Simulation summary

| Formula | Symmetry | Functional | Lowest zone-centre optic mode frequency (negative when imaginary) [1/cm] |
|---|---|---|---|
| Ru2V2CN3 | Cmmm | PET-OMat-S (machine-learned potential) | -255.3 |
| Sr2NiPd | P63/mmc | MACE-MPA-0 (machine-learned potential) | 19.65 |